{"formula": "C16H12N4S2", "sg": "P-1", "xc": "r2SCAN+rVV10", "mn* at 12° to the bc-plane normal [mₑ]": 1.1, "conduction-band effective mass at 9° to the b direction [mₑ]": 4.0, "electron effective mass at 7° from the normal to the ab plane [mₑ]": 6.5}
{"formula": "Ag3Zn2F8", "sg": "C2/m", "xc": "DFT-r2SCAN", "mn* at 15° to the bc-plane normal [mₑ]": 17, "effective mass of electrons along the crystallographic b axis [mₑ]": 21}
{"formula": "CeTcH4", "sg": "Ama2", "xc": "DFT-r2SCAN", "electron effective mass along c [mₑ]": 0.26, "conduction-band effective mass along a [mₑ]": 6.2}
{"formula": "Ag2As2O7", "sg": "C2/c", "xc": "DFT-r2SCAN", "effective mass of electrons along the crystallographic b axis [mₑ]": 1.2, "electron effective mass along c [mₑ]": 5.8}
{"formula": "Cs2CaHg2Se4", "sg": "C2/m", "xc": "r2SCAN+rVV10", "effective mass of electrons along the crystallographic b axis [mₑ]": 0.21, "mn* at 5° to the bc-plane normal [mₑ]": 0.28, "conduction-band effective mass at 5° from the c axis [mₑ]": 0.37}
{"formula": "KNa2In3Cl6", "sg": "C2/m", "xc": "r2SCAN+rVV10", "effective mass of electrons along the crystallographic b axis [mₑ]": 0.60, "electron effective mass along c [mₑ]": 1.1, "effective electron mass along a* [mₑ]": 7.8}
{"formula": "C12H14Cu3N16O6", "sg": "P-1", "xc": "r2SCAN+rVV10", "me* at 7° from a [mₑ]": 3.3, "effective mass of electrons at an angle of 7° to [111] [mₑ]": 12}
{"formula": "Cs2NbBr5Cl", "sg": "I4mm", "xc": "r2SCAN+rVV10", "in-plane electron effective mass m*ab [mₑ]": 2.6, "electron effective mass along c [mₑ]": 1.5}
{"formula": "BiIBr4", "sg": "C2/c", "xc": "r2SCAN+rVV10", "effective electron mass m*e (∥ [101]) [mₑ]": 0.52, "effective mass of electrons at an angle of 3° to [10−1] [mₑ]": 5.8, "effective mass of electrons along the crystallographic b axis [mₑ]": 6.3}
{"formula": "MgCr5S8", "sg": "I-4m2", "xc": "DFT-r2SCAN", "in-plane electron effective mass m*ab [mₑ]": 2.9, "electron effective mass along c [mₑ]": 0.89}
{"formula": "Ra(PF6)2", "sg": "P1", "xc": "r2SCAN+rVV10", "effective mass of electrons at an angle of 8° to [110] [mₑ]": 0.56, "effective mass of electrons at an angle of 10° to [1−10] [mₑ]": 0.58, "effective electron mass along c* [mₑ]": 0.86}
{"formula": "KSb5S8", "sg": "Pc", "xc": "r2SCAN+rVV10", "conduction-band effective mass at 19° from the c axis [mₑ]": 0.67, "mn* at 19° to the bc-plane normal [mₑ]": 1.5, "effective mass of electrons along the crystallographic b axis [mₑ]": 4.5}
{"formula": "schafarzikite-type ZnSb2O4", "xc": "DFT-r2SCAN", "in-plane electron effective mass m*ab [mₑ]": 4.0, "electron effective mass along c [mₑ]": 0.64}
{"formula": "MnVF5", "sg": "Immm", "xc": "r2SCAN+U", "electron effective mass along c [mₑ]": 19}
{"formula": "FrRb2Ag3As2", "sg": "R-3m", "xc": "r2SCAN+rVV10", "in-plane electron effective mass m*ab [mₑ]": 0.26, "electron effective mass along c [mₑ]": 0.48}
{"formula": "Na2VSiO4(CO3)", "sg": "P2_1/m", "xc": "r2SCAN+U", "effective mass of electrons along the crystallographic b axis [mₑ]": 3.9, "conduction-band effective mass along a [mₑ]": 7.4}
{"formula": "CsRbGeO2S", "sg": "C2/m", "xc": "DFT-r2SCAN", "conduction-band effective mass at 4° from the c axis [mₑ]": 0.31, "mn* at 4° to the bc-plane normal [mₑ]": 0.51, "effective mass of electrons along the crystallographic b axis [mₑ]": 0.52}
{"formula": "ZnV2Cl6", "sg": "C2/m", "xc": "r2SCAN+U+rVV10", "effective mass of electrons along the crystallographic b axis [mₑ]": 0.52, "me* at 5° from a [mₑ]": 0.75, "electron effective mass at 5° from the normal to the ab plane [mₑ]": 0.78}
{"formula": "Cu3TaSe2S2", "sg": "Cmm2", "xc": "DFT-r2SCAN", "conduction-band effective mass along a [mₑ]": 0.99, "effective mass of electrons along the crystallographic b axis [mₑ]": 1.2, "electron effective mass along c [mₑ]": 1.4}
{"formula": "CrTiWO6", "sg": "P4_2nm", "xc": "r2SCAN+U", "in-plane electron effective mass m*ab [mₑ]": 1.3, "electron effective mass along c [mₑ]": 1.2}
{"formula": "CeNpS3", "sg": "Pnma", "xc": "DFT-r2SCAN", "electron effective mass along c [mₑ]": 0.79, "effective mass of electrons along the crystallographic b axis [mₑ]": 0.80, "conduction-band effective mass along a [mₑ]": 1.0}
{"formula": "C16H18CdN12O2S2", "sg": "P-1", "xc": "r2SCAN+rVV10", "conduction-band effective mass at 18° to the b direction [mₑ]": 11, "me* at 25° from a [mₑ]": 15, "effective mass of electrons at an angle of 4° to [111] [mₑ]": 26}
{"formula": "NaLaSn2Se4", "sg": "P2/m", "xc": "r2SCAN+rVV10", "effective mass of electrons along the crystallographic b axis [mₑ]": 0.30, "effective mass of electrons at an angle of 17° to [101] [mₑ]": 0.77, "effective mass of electrons at an angle of 15° to [10−1] [mₑ]": 3.7}
{"formula": "Co(NH3)2Cl2", "sg": "C2/m", "xc": "r2SCAN+U+rVV10", "effective mass of electrons along the crystallographic b axis [mₑ]": 25}